Computed values

In the lab, unstrained Ta (Im-3m) shows a band gap of 0 eV (a metal, no gap).
Task: estimate the optB88-vdW result for bcc Ta (+4.5% isotropic strain within the (110) plane).
Answer: calculated E_gap 0.0 eV

Q: What does DFT-LDA give for InGa2N3 in P-3m1?
A: The mean atomic volume is 10 A^3/atom.

Q: What does LAK give for TiMo2Ta2C5 in I4/mmm (remark: doubtful: it includes the strain energy of another functional's geometry)?
A: The ΔE_f is -0.4 eV per atom.

Task: estimate the GGA-PBEsol result for a sheet of MgCdCl4 (+2% uniaxial strain in its plane, at right angles to a shortest lattice vector, other dimensions held).
Answer: IP 8.0 eV

Q: What does HSE give for TiHfLaKO6 in F-43m (at a pressure of 12 GPa)?
A: The calculated E_gap is 4.0 eV.

Q: What does GGA-PBE give for ZnNi2Ca5 in I4/mcm?
A: The mean atomic volume is 26 A^3/atom.

Task: estimate the PBE+U result for Co3Mn4TbO12 in Im-3.
Answer: a-axis lattice constant 7.433 Å

Task: estimate the PET-OMAD-S (machine-learned potential) result for Nb3Ti2CN4 in Immm (-1.2% isotropic strain within the (010) plane).
Answer: total energy per atom referenced to zero strain 6.060 meV atom⁻¹ and average in-plane stress (tensile positive) -8.304 GPa